- silicon carbide (P6₃mc), Sn_Si at the (4,4) quadruple Shockley stacking fault (4SSF) on (0001), 4H polytype, Zhdanov symbol read towards the Si-terminated face, charge state q = 0: HSE06 on r2SCAN geometries (VASP) (remark: not checked against measurements) ΔE_seg = E(site nearest fault plane) − E(bulk hexagonal site) -0.002 eV